DFT results

At the DFT (r2SCAN) level, a neutral V_Ir center in IrO4Rb4 (C2/m) (36 atoms/cell) shows a M_tot per cell of 11 μ_B and a maximum local spin moment of 1.178 μ_B. At the DFT (PBEsol) level, an Al_V center in InO4V (Cmcm) (1 in every 6 substituted) shows a M_tot per cell of 2 μ_B and a maximum local spin moment of 0.592 μ_B. At the BLYP+D3 level, a Cu_Zn center in CdO3SnZn (P2_1/m) (1 in every 4 substituted) shows a M_tot per cell of 1 μ_B and a maximum local spin moment of 0.493 μ_B. According to AM05, a Fe_Au center in AlAu (Pnma) (6.25% Fe doping) (remark: doubtful) has a M_tot per cell of 1.227 μ_B.